{"formula": "tetragonal ZrGeSb", "sg": "P4/nmm, tetragonal", "xc": "DFT-PBE", "computed band gap [eV]": 0.00}
{"formula": "SrCa2F6", "sg": "P-3m1", "xc": "HSE06@PBE", "computed band gap [eV]": 9.25}
{"formula": "rhombohedral AlB5N6", "sg": "R3, rhombohedral", "case": "pressurized to 2 GPa", "xc": "HSE06@PBE", "computed band gap [eV]": 6.59}
{"formula": "hexagonal NiCu2Se3", "sg": "P-6m2, hexagonal", "case": "pressurized to 4.5 GPa", "xc": "DFT-HSE06", "computed band gap [eV]": 0.00}
{"formula": "rhombohedral ZnCs2SeSO6", "sg": "R3m, rhombohedral", "xc": "DFT-PBEsol", "computed band gap [eV]": 3.66}
{"formula": "rhombohedral Ga2PSb", "sg": "R3m, rhombohedral", "case": "keeping the Ga2PAs lattice", "xc": "DFT-PBE", "computed band gap [eV]": 0.00}
{"formula": "tetragonal NbTaK2O6", "sg": "P4/mmm, tetragonal", "case": "pressurized to 5 GPa", "xc": "HSE06@PBE", "computed band gap [eV]": 3.48, "observed": "KTa0.5Nb0.5O3 (alloy) at ambient pressure: band gap = 3.6 eV"}
{"formula": "In2RuFeO6", "sg": "R3", "xc": "DFT-r2SCAN", "remark": "doubtful: the gap is so narrow that the bands may be crossed or inverted", "computed band gap [eV]": 0.12}